Calculated properties

GFN1-xTB (tight binding) gives W4S7Se (P3m1) an atomic volume of 17.3 Å^3/atom.